DFT results

Within r2SCAN, an O atom (neighbours Ga at 1.83 Å (which has 4 O), Ga at 1.84 Å (4 O), In at 2.18 Å (2 O); 3.45 Å from the defect) at an O vacancy holding one H (charge -1; as H on metal; the missing O was bonded to 2 In and 1 Ga; nearest metals Ga at 1.6 Å, In at 2.4 Å, In at 2.5 Å, Ga at 3.2 Å and Ga at 3.4 Å) in amorphous indium-gallium oxide (1:2 In:Ga) (remark: not checked against measurements; a learned potential made the glass; metals trap two of the electrons, and in HSE06 such forms are almost never as stable as charge +1; includes a lasting rearrangement of the glass; without the cell's charged background, about 0.2 eV higher per unit of positive charge; with the core hole its sign may differ) is found to have an initial-state O 1s binding-energy shift (relative to its element's mean in the defect-free film) of 0.34 eV and an initial-state O 1s binding-energy shift (relative to the same atom without the defect) of 1.31 eV.